DFT results

At the r2SCAN meta-GGA level, Fe6NiRh4Ga in Pmmm shows a magnetic moment of 1.87 μB per atom.

At the r2SCAN meta-GGA level, Cu6ZnSn in I4_1/amd shows a magnetic moment of 0.00 μB per atom.

At the r²SCAN+rVV10 level, Pt3InAs5 in Iba2 shows a magnetic moment of 0.00 μB per atom.

At the r2SCAN meta-GGA level, Mn3Zn2Ge5 in Cmcm shows a magnetic moment of 0.00 μB per atom.

According to r²SCAN+U, ZrTi2O5 in Cmc2_1 has a magnetic moment of 0.00 μB per atom.

At the r²SCAN+rVV10 level, Sc2GeSe5 in Pmm2 shows a magnetic moment of 0.00 μB per atom.

At the r²SCAN+rVV10 level, MgNi2Bi in Amm2 (remark: the magnetic order is undecided) shows a magnetic moment of 0.00 μB per atom.

At the r2SCAN meta-GGA level, HfVOsAl in F-43m shows a magnetic moment of 0.55 μB per atom.

At the r2SCAN meta-GGA level, GeWO5 in Pmc21 shows a magnetic moment of 0.00 μB per atom.

According to r²SCAN+rVV10, Au2MoS4 in C2/m has a magnetic moment of 0.00 μB per atom.

At the r2SCAN meta-GGA level, B2CO in Pmn2_1 shows a magnetic moment of 0.00 μB per atom.

At the r2SCAN meta-GGA level, Sr3La2As4 in Cmcm shows a magnetic moment of 0.00 μB per atom.

According to r²SCAN+rVV10, CsSb in P2_1/c has a magnetic moment of 0.00 μB per atom.

At the r²SCAN+U level, Ni3VO5 in P6_3/mmc (remark: the magnetic order is undecided) shows a magnetic moment of 0.00 μB per atom.

According to r2SCAN meta-GGA, delafossite EuCuO2 (remark: the magnetic order is undecided) has a magnetic moment of 1.50 μB per atom.

At the r2SCAN meta-GGA level, W3Co2Al in P21/m (remark: the magnetic order is undecided) shows a magnetic moment of 0.31 μB per atom.

At the r2SCAN meta-GGA level, Co3Si5 in Cmcm shows a magnetic moment of 0.00 μB per atom.

At the r²SCAN+rVV10 level, Sb2SiS5 in I4mm shows a magnetic moment of 0.00 μB per atom.

At the r²SCAN+U level, LaMnRhO4 in P-1 (remark: the magnetic order is undecided) shows a magnetic moment of 0.33 μB per atom.

According to r²SCAN+rVV10, ZnMnCrTe3 in I4mm has a magnetic moment of 0.00 μB per atom.

According to r2SCAN meta-GGA, TlAuS2 in P4/mbm has a magnetic moment of 0.00 μB per atom.

At the r²SCAN+U level, NiVO2 in R-3m shows a magnetic moment of 0.00 μB per atom.

At the r²SCAN+rVV10 level, VOBr in Pmmn shows a magnetic moment of 0.00 μB per atom.

According to r2SCAN meta-GGA, Ti4N5 in I4/m has a magnetic moment of 0.00 μB per atom.